First-principles data

compound  space group  system  method  remark  result
boron antimonide  -  freestanding sheet, under an in-plane biaxial strain of -1%  PBEsol  -  energy relative to the unstrained cell 5.096 meV/atom; mean in-plane stress, positive in tension -1.414 N/m
ordered W0.75Mo0.25O3  No. 123  biaxially strained by +2.4% in the (110) plane  r2SCAN  doubtful  energy relative to the unstrained cell 20.77 meV/atom